Calculated properties

We ran PBEsol0 on a neutral Bi-on-Se antisite (6-fold site) in BiSb3Se2Te4 (Cm) (30-atom cell) and found that its theoretical energy gap between occupied and unoccupied states is 0.000 eV.

When a substitutional oxygen impurity at the fluorine site (site 3 of 3) in Ba2HF3 (R3m) (1 out of 12) is calculated with SevenNet-l3i5 (machine-learned potential), the substitution energy E_sub is 3.03 eV.

We ran revPBE on the (11-20) surface of Pb2SSe (R-3m) (6.4 Å film) and found that its work function Φ is 4.16 eV.

We ran HSE06@PBE on the (110) surface of AlSb (F-43m) (11.0 Å film) and found that its electron affinity is 4.01 eV. As measured, the (110) surface of AlSb (F-43m) has an electron affinity of 3.6 eV (single crystal, (110) face, 300 K).